Q: What does r²SCAN+rVV10 give for ML InSe contacted by TaSe2?
A: The rigid work of separation is 0.245 J m⁻², the sheet-to-surface distance is 3.41 Å, the contact work function is 5.62 eV and the change in E_vac after adding the 2D layer is -0.153 eV.

Q: What does r²SCAN+rVV10 give for ML Bi2Se3 contacted by ZrTe2?
A: The rigid work of separation is 0.249 J m⁻², the sheet-to-surface distance is 3.39 Å, the contact work function is 5.03 eV and the change in E_vac after adding the 2D layer is 0.0301 eV.